First-principles data

crystal, case, functional, remark, barrier height ΔE‡ above the adsorbed pre-reaction complex [eV], transition-state energy relative to the separated reactants [eV], "backward activation energy Ea,b [eV]", "overall reaction barrier, taken as the greatest climb from any state to one after it [eV]"
amorphous SiO2 with 4.1 OH per nm², "etch step (*O)3SiF + HBr(g) → (*O)2SiBrF + *OH (HBr breaking the Si-O back bond), at the Si that starts bonded to F at 1.58, O at 1.60, O at 1.61 and O at 1.63 Å, whose 1.63 Å bond breaks, 1.45 nm² cell", HSE06-D3(BJ)//r2SCAN+rVV10, "r2SCAN+rVV10 missed its lab check on barriers; one patch of a glass that a learned potential made; one site of one small amorphous model; the reference surface relaxed to a lower form; the surface is metastable, as it has a lower form", 1.31, 0.97, 1.64, 1.31